First-principles data

We ran DD-PBE0 on HSE06 geometries on a vacancy of Si next to interstitial F in diamond cubic Si [Fd-3m] (charge 0, spin 1/2, about Cs symmetry, nucleus: Si with 3 Si at 2.32 to 2.33 Å, with the most spin) (remark: the isotropic part lacks core polarization) and found that its isotropic HFCC of ²⁹Si is -241 MHz and its axial spin-dipolar term b of the ²⁹Si A-tensor (A∥ = a_iso + 2b) is -57.4 MHz.